{"formula": "Ga2O5Sr2", "sg": "Ima2", "xc": "DFT-r2SCAN", "net spin moment [μB/atom]": 0.0}
{"formula": "vaterite LuBO3", "sg": "C2/c", "case": "(010) surface", "xc": "DFT-r2SCAN", "IP [eV]": 6.4}
{"formula": "CuNa2Sb", "sg": "Cmcm", "case": "temperature: 600, bands: hse06, carriers: holes, doping: 19", "xc": "phonons at Γ and the response to a field (r²SCAN+rVV10)", "static dielectric constant used in AMSET": 15.4, "effective polar phonon frequency in energy units [meV]": 19}
{"formula": "As2MgZn", "sg": "Pca2_1", "xc": "r²SCAN+rVV10", "net spin moment [μB/atom]": 0.0}
{"formula": "HfVN3", "sg": "P63/mmc", "xc": "DFT-r2SCAN", "density ρ [g/cm^3]": 8.02, "energy above the convex hull of competing phases [meV/atom]": 254, "cohesive energy (E_coh) [eV atom⁻¹]": 6.24, "density of states at the Fermi level [per eV per atom]": 0.28}
{"formula": "Hf2InP", "sg": "P6_3/mmc", "case": "spin-orbit: if heavy", "xc": "the bands' velocities (r²SCAN, with PBEsol's spin-orbit correction)", "r2SCAN plasma energy including any spin-orbit correction [eV]": 3.02}
{"formula": "K2NaLaTc2O10", "sg": "P-4m2", "xc": "r²SCANh", "theoretical band gap with SOC [eV]": 2.54, "density ρ [g/cm^3]": 3.88, "energy above the convex hull of competing phases [meV/atom]": 88}
{"formula": "MnPo", "sg": "P63/mmc", "xc": "DFT-r2SCAN", "net spin moment [μB/atom]": 0.0}
{"formula": "WC-type MoN", "xc": "r²SCAN+rVV10, for the best-conducting or the mean polarisation", "remark": "above a zero of ε1 at 2.62 eV that is too damped to count", "lowest plasmon energy ħω_p (highest-conductivity or averaged polarization) [eV]": 13.70}
{"formula": "Ga2O6RhSc", "sg": "P2_1/m", "xc": "DFT-r2SCAN", "density ρ [g/cm^3]": 5.59, "energy above the convex hull of competing phases [meV/atom]": 23, "cohesive energy (E_coh) [eV atom⁻¹]": 5.43}
{"formula": "Ba4Nb4O24Pb3Ti4", "sg": "P-3m1", "case": "(10-10)-oriented surface", "xc": "DFT-r2SCAN", "workfunction [eV]": 3.1}
{"formula": "SrGa2Si2As2", "sg": "R-3m", "xc": "r²SCAN+rVV10", "atomic volume [A^3/atom]": 23}
{"formula": "Sc2TcAl", "sg": "Fm-3m", "case": "(111) surface", "xc": "DFT-r2SCAN", "surface energy [J m⁻²]": 1.8}
{"formula": "AsCs2LiO3", "sg": "P2_1/m", "xc": "DFT-r2SCAN", "atomic volume [A^3/atom]": 22}
{"formula": "MgO", "xc": "DFT-r2SCAN", "E_f [eV atom⁻¹]": -3.0, "lab value": "formation enthalpy -601.7 kJ/mol (periclase, 298 K, coarse crystals)"}
{"formula": "MgNb2N3", "sg": "P6322", "xc": "DFT-r2SCAN", "E_f [eV atom⁻¹]": -1.4}